Computed values

1. Al3Ni2 (space group P-3m1), Ru diffusion via vacancies, substitutional on the Ni site, paired with V_Ni: PBEsol on r2SCAN geometries (remark: the same calculation in r2SCAN missed its lab check; the whole cell distorts, so it may depend on the cell's size) diffusion activation energy at constant vacancy concentration 2.52 eV
2. TaB2 (space group P6/mmm), Nb diffusion via vacancies, substitutional on the Ta site, paired with V_Ta: optB86b-vdW on r2SCAN geometries (remark: the same calculation in r2SCAN missed its lab check) diffusion activation energy at constant vacancy concentration 6.10 eV
3. RuSi (space group Pm-3m), Au diffusion via vacancies, substitutional on the Si site, paired with V_Si: optB86b-vdW on r2SCAN geometries (remark: the same calculation in r2SCAN missed its lab check; may not be converged with the cell's size) diffusion activation energy at constant vacancy concentration 2.07 eV
4. ZrB2 (space group P6/mmm), Zn diffusion via vacancies, substitutional on the Zr site, paired with V_Zr: optB86b-vdW on r2SCAN geometries (remark: the same calculation in r2SCAN missed its lab check; may not be converged with the cell's size) diffusion activation energy at constant vacancy concentration 4.58 eV
5. RhSi (space group Pnma), Al migration by the vacancy mechanism, on Si's site, paired with a vacancy of Si, axes b < a < c: optB86b-vdW on r2SCAN geometries (remark: the same calculation in r2SCAN missed its lab check) diffusion activation energy at constant vacancy concentration 0.83 eV
6. Ni3Si (space group Pm-3m), Mg diffusion via vacancies, substitutional on the Ni site, paired with V_Ni: optB86b-vdW on r2SCAN geometries (remark: the same calculation in r2SCAN missed its lab check; an upper bound) diffusion activation energy at constant vacancy concentration 0.86 eV
7. MoC (space group P-6m2), Si diffusion via vacancies, substitutional on the C site, paired with V_C: PBEsol on r2SCAN geometries (remark: the same calculation in r2SCAN missed its lab check) diffusion activation energy at constant vacancy concentration 2.20 eV
8. HfC (space group Fm-3m), Ca diffusion via vacancies, substitutional on the Hf site, paired with V_Hf: RPBE on r2SCAN geometries (remark: the same calculation in r2SCAN missed its lab check; an upper bound; a lower path may be missing) diffusion activation energy at constant vacancy concentration 3.42 eV
9. WC (space group P-6m2), Pd diffusion via vacancies, substitutional on the W site, paired with V_W: PBEsol on r2SCAN geometries (remark: the same calculation in r2SCAN missed its lab check) diffusion activation energy at constant vacancy concentration 3.15 eV
10. Nb2N (space group P-31m), Ta diffusion via vacancies, substitutional on the Nb site, paired with V_Nb: DFT-r2SCAN (remark: this method missed its lab check) diffusion activation energy at constant vacancy concentration 3.44 eV
11. MoN (space group Pnma), Re diffusion via vacancies, replacing molybdenum, paired with a molybdenum vacancy, with b < c < a: optB86b-vdW on r2SCAN geometries (remark: the same calculation in r2SCAN missed its lab check; the perfect host can distort, which makes this less sure) diffusion activation energy at constant vacancy concentration 2.75 eV
12. Al3Ru2 (space group I4/mmm), Ag diffusion via vacancies, substitutional on the Al site, paired with V_Al: DFT-r2SCAN (remark: this method missed its lab check; an upper bound) diffusion activation energy at constant vacancy concentration 0.90 eV
13. TiRu (space group Pm-3m), In diffusion via vacancies, substitutional on the Ti site, paired with V_Ti: PBEsol on r2SCAN geometries (remark: the same calculation in r2SCAN missed its lab check; an upper bound) diffusion activation energy at constant vacancy concentration 2.76 eV
14. Al2Au (space group Fm-3m), Co diffusion via vacancies, substitutional on the Al site, paired with V_Al: optB86b-vdW on r2SCAN geometries (remark: the same calculation in r2SCAN missed its lab check) diffusion activation energy at constant vacancy concentration 0.69 eV
15. Ti2CN (space group I41/amd), Pd migration by the vacancy mechanism, an ordered alloy, on Ti's site, paired with a vacancy of Ti: RPBE on r2SCAN geometries (remark: the same calculation in r2SCAN missed its lab check) diffusion activation energy at constant vacancy concentration 3.23 eV
16. AlIr (space group Pm-3m), Cd diffusion via vacancies, substitutional on the Al site, paired with V_Al: PBEsol on r2SCAN geometries (remark: the same calculation in r2SCAN missed its lab check) diffusion activation energy at constant vacancy concentration 2.41 eV